{"compound": "aqueous [MoO2(C6H5O7)(OH)]²⁻", "system": "distorted octahedral, singlet, ligand bound by 1 alcohol O and 2 carboxyl O, protonated at carboxyl O; ligand, in any protonation state: citrate", "method": "ωB97M-V/SMD//B3LYP-D4 with no outer waters", "Wiberg bond order from Mo to the ligand's alcohol O": 0.69, "lowest Wiberg bond order from Mo to the ligand's carboxyl O": 0.22, "highest Wiberg bond order from Mo to the ligand's carboxyl O": 0.25, "lowest Wiberg bond order from Mo to oxo": 1.64, "highest Wiberg bond order from Mo to oxo": 1.66, "Wiberg bond order from Mo to hydroxide": 0.74}
{"compound": "the reaction Ti(CH3)2* → Ti(CH3)* + CH3* on N/Ti-terminated TiN(100)", "method": "harmonic transition-state theory on RPBE//rev-vdW-DF2", "log10 of the forward rate constant in s⁻¹ (200 °C)": 1.1, "log10 of the forward rate constant in s⁻¹ (300 °C)": 3.5, "log10 of the forward rate constant in s⁻¹ (400 °C)": 5.2, "log10 of the backward rate constant in s⁻¹ (300 °C, per site at unit coverages)": 13.1}
{"compound": "reaction MoH2Cp2* + H* → MoHCp2* + H2* on Si-terminated hexagonal MoSi2(10-11)", "method": "r2SCAN+rVV10//rev-vdW-DF2", "remark": "this method puts whole depositions too far uphill; the surface itself rearranges", "reaction energy (each species adsorbed separately) [eV]": -0.39}
{"compound": "gas-phase DI channel e⁻ + MnF2 → 2e⁻ + MnF⁺ + F", "method": "ωB97M-V//ωB97X-D3(BJ)", "remark": "not checked against measurements", "thermochemical threshold energy at 0 K [eV]": 13.51}
{"compound": "clean Si(001)-(2×1) with one Sn substituted at the closest like top-layer site that is not bonded to the reaction site", "system": "reaction SiH2Cl2(g) → SiHCl2* + H* (dissociative adsorption) at the two atoms of one dimer (bare Si and bare Si), 2.36 nm² slab cell", "method": "HSE06-D3(BJ)//r2SCAN+rVV10", "remark": "r2SCAN+rVV10 missed its lab check on barriers", "activation barrier (from the adsorbed state) [eV]": 0.31, "transition-state energy (relative to the separated reactants) [eV]": -0.37, "reverse barrier [eV]": 2.11, "overall barrier (largest rise from any state to a later one) [eV]": 0.31}
{"compound": "polar orthorhombic (Pca21) ZrO2", "system": "(101) film, biaxial in-plane strain of -2%", "method": "r2SCAN+rVV10", "effective coordination number of Zr": 6.8, "mean bond length of Zr [Å]": 2.133, "effective coordination number of O": 3.4, "mean bond length of O [Å]": 2.131}
{"compound": "gas-phase dissociation HfCp2Cl⁻ → HfCpCl + Cp⁻", "method": "ωB97M-V//ωB97X-D3(BJ)", "remark": "not checked against measurements; a ground state's spin is unsure; spin-contaminated", "dissociation energy at 0 K [eV]": 3.12}
{"compound": "clean, atomically flat CsCl-type RhAl(110) surface", "system": "(1×1) surface cell", "method": "LAK + Boltzmann transport", "remark": "the same calculation in r2SCAN missed its lab check on pure metals", "diffuseness 1 - p of electron scattering (share of drift momentum lost, 0 if specular)": 0.093, "added resistivity times thickness per surface of a thick film (averaged over current directions) [μΩ cm nm]": 2.71, "added resistivity times thickness per surface of a thick film (current along [001]) [μΩ cm nm]": 1.58, "added resistivity times thickness per surface of a thick film (current along [1-10]) [μΩ cm nm]": 3.83, "diffuseness 1 - p of electron scattering (share of drift momentum lost, 0 if specular) (before relaxation)": 0.083, "added resistivity times thickness per surface of a thick film (if it were fully diffuse) [μΩ cm nm]": 29.29}
{"compound": "HfCp(NMe2)3 adsorbed on bare AlN(10-10)", "system": "coverage 0.59 per nm², reacted: split into HfC9H17N2 (on Al and N) and C2H6N (on Al), 1 Hf-N bond opened", "method": "RPBE-D3//r2SCAN+rVV10", "remark": "not checked against measurements; other products may be lower", "reactive adsorption energy from the gas (negative if exothermic) [eV]": -4.58}
{"compound": "the second transition state in the aqueous cleavage of the Si-O bond of Si(OSiH3)(OH)F-OSiH3 (a cluster model of SiO2) by OH⁻", "system": "3 further explicit waters, etchant at 1 mol/L, associative path; at this point: Si-O breaks", "method": "ωB97M-V/SMD//B3LYP-D4", "Si-O Wiberg bond order (bond to the leaving group)": 0.20, "intrinsic atomic orbital charge on the central Si [e]": 1.94, "intrinsic atomic orbital charge on the leaving O [e]": -1.03}
{"compound": "monoclinic ZrHfO4", "space_group": "P2_1, #4", "system": "Si_Hf, alloy with an ordered atomic arrangement", "method": "r2SCAN", "remark": "this charge state isn't settled", "distance from the Si atom to its nearest neighbour, O (charge +4) [Å]": 1.70, "displacement of the Si atom from the lattice site (charge +4) [Å]": 0.74, "distance from the Si atom to its nearest neighbour, O (charge +3) [Å]": 1.70, "displacement of the Si atom from the lattice site (charge +3) [Å]": 0.74, "distance from the Si atom to its nearest neighbour, O (charge +2) [Å]": 1.68, "displacement of the Si atom from the lattice site (charge +2) [Å]": 0.53}
{"compound": "stack of α-In2Se3-type Ga2Se3 (fourfold side down), α-In2Se3-type Ga2Se3 (fourfold side up) and α-In2Se3-type Ga2Se3 (fourfold side up) (bottom to top) in AbBcA BaCcB CbAaC stacking", "system": "bottom-up stacking notation, uppercase anions", "method": "r2SCAN+rVV10", "remark": "not checked against measurements", "share of the conduction band minimum on layer 2 from the bottom [%]": 3, "share of the conduction band minimum on layer 3 from the bottom [%]": 97}
{"compound": "YRh2", "space_group": "Fd-3m", "system": "r2SCAN structure", "method": "r2SCAN + spin-orbit coupling", "product ρλ of resistivity and mean free path (constant mean free path) [×10⁻¹⁶ Ω m²]": 16.8}
{"compound": "ferroelectric orthorhombic HfO2", "system": "Si_Hf, charge +1, spin 1/2, about C1 symmetry, nucleus: Hf with 7 O at 2.01 to 2.48 Å, 2.48 Å from the atom with the most spin", "method": "HSE06", "remark": "the electron may be partly the host's own; the isotropic part lacks core polarization", "principal ¹⁷⁷Hf hyperfine value (smallest in size) [MHz]": -3.80, "principal ¹⁷⁷Hf hyperfine value (middle in size) [MHz]": -4.18, "principal ¹⁷⁷Hf hyperfine value (largest in size) [MHz]": -4.33}
{"compound": "SiOCH, modeled as methylated amorphous SiO2 with 2.8 Si-CH3 and 1.4 OH per nm²", "system": "reaction Mo(MeCp)(CO)2(NO) → Mo(MeCp)(CO)(NO)* + CO (Mo(MeCp)(CO)2(NO) = dicarbonyl(methylcyclopentadienyl)(nitrosyl)molybdenum), supercell area 1.45 nm², p_gas = 10 Pa", "method": "transition-state theory on HSE06-D3(BJ)//r2SCAN+rVV10", "remark": "r2SCAN+rVV10 missed its lab check on sticking probabilities; from a constrained structure, not a true saddle; one patch of a glass that a learned potential made; the slab may have a lower form; with estimated vibrations", "log10 of the rate constant of the reaction from the adsorbed state in s⁻¹ (250 °C)": -4.4}
{"compound": "CN adsorbed on the O-precovered (10.7 nm⁻²), Al/Ni-terminated NiAl(110) surface", "system": "simulation cell of 0.94 nm² in the surface plane", "method": "optB88-vdW//rev-vdW-DF2", "remark": "the same calculation in rev-vdW-DF2 missed its lab check on clean surfaces; the surface itself rearranges", "formation energy (against CH4(g), NH3(g) and H2(g)) [eV]": 2.44, "change in adsorption energy from the clean surface (positive if weaker) [eV]": 0.25}
{"compound": "Na-Ga co-doped wurtzite ZnO with 16.7% Na and 16.7% Ga on the cation sites", "system": "zero external stress, random alloy modelled by one Zn32Na8Ga8O48 SQS", "method": "r2SCAN+rVV10", "remark": "not checked against measurements", "electromechanical coupling kt² [%]": 9.8}
{"compound": "Gd–Ce co-doped polar o-phase ZrO2 (Pca2_1) with Gd on 6.25% and Ce on 3.12% of cation sites, compensated by vacancies on 1.56% of O sites", "system": "unstressed, one Zr29Gd2CeO63 SQS, uniform polarization inversion, polar → tetragonal → reversed polar", "method": "LDA", "remark": "not checked against measurements", "switching barrier [meV per formula unit]": 26.1, "energy of the reversed state relative to the start, with the dopants left in place [meV per formula unit]": 23.7, "spontaneous polarization (half the charge switched along c) [μC/cm²]": 44.5}
{"compound": "Al2O3", "system": "knocked-on aluminum atom, corundum lattice, primary knock-on atom with 6 bonds to O, 190-atom simulation cell at 0 K, initial velocity roughly 3° off one bond, towards the bond partner, 3° from the direction of a bonded neighbour and 115° to the c axis, impact parameter 0.1 Å for the O atom 1.9 Å ahead, one run at a recoil energy of 39.1 eV", "method": "HSE06 on r2SCAN geometries", "remark": "not checked against measurements", "potential energy over the perfect crystal's (at the trajectory's highest frame) [eV]": 28.25}
{"compound": "NH3 on C6H6-precovered Mo(110) (1.1 C6H6/nm²)", "system": "simulation cell of 1.75 nm² in the surface plane", "method": "rev-vdW-DF2", "remark": "this method missed its lab check on clean surfaces", "adsorption energy (negative if bound) [eV]": -1.03}
{"compound": "gaseous CuCl", "method": "PBE0-D3(BJ)", "Cu-Cl distance (centre to ligand) [Å]": 2.050, "intrinsic atomic orbital charge on the central Cu [e]": 0.60, "Bader charge on the central Cu [e]": 0.56}
{"compound": "a-InGaZnO4 (6.9 OH/nm²)", "system": "surface O atom (bonded to H and Ga, and to Ti of the adsorbate; 0.9 Å below the adsorbate-free surface's top heavy atom) beside the adsorbed product of the step O-H* + TiCl4 → O-TiCl3* + HCl, adsorbed at an areal density of 0.86/nm²", "method": "r2SCAN+rVV10", "remark": "one small patch, and a learned potential made the glass; the surface is metastable, as it has a lower form; the product may have lower forms", "bond length O-H [Å]": 0.97, "bond length O-Ga [Å]": 1.94, "bond length O-Ti (to the adsorbate) [Å]": 2.03}
{"compound": "am-In2O3", "system": "O atom (bonded to 3 In at 2.07 to 2.14 Å), defect-free quenched configuration #1", "method": "r2SCAN with semicore states", "remark": "such values missed their lab check; a learned potential made the glass", "quadrupole coupling C_Q of ¹⁷O [MHz]": -4.05}
{"compound": "α-GaN", "system": "N_Ga, spin state with total moment 1 μB for defect charge -1 and 2 μB for defect charge -2", "method": "HISS", "remark": "the spin is unsure; such values missed their lab check", "relaxation energy (charge -1, from the geometry of charge -2) [eV]": 0.99, "Huang Rhys factor (charge -1, from the geometry of charge -2)": 19, "effective phonon energy (charge -1, along the -1/-2 configuration coordinate) [meV]": 50, "relaxation energy (charge -2, from the geometry of charge -1) [eV]": 1.15, "Huang Rhys factor (charge -2, from the geometry of charge -1)": 20, "effective phonon energy (charge -2, along the -1/-2 configuration coordinate) [meV]": 56}